Rh2O3(II)-type Al2O3 by HSE06+D3(BJ)-ATM => calculated smallest valence-to-conduction band gap at the same k-point 7.409 eV [experiment: Al2O3 (hR10, R-3c): band gap 8.7 eV (ceramic, >99% purity)]
YInAlN3 [P3m1], -1% biaxial strain in the (0001) plane by GW (G0W0 from PBE) => calculated smallest valence-to-conduction band gap at the same k-point 2.629 eV
BiScSe2Te [R3m] by LDA => calculated smallest valence-to-conduction band gap at the same k-point 0.917 eV
AlHfLuO5 [Amm2], pressure: 6 GPa by LDA => calculated smallest valence-to-conduction band gap at the same k-point 3.517 eV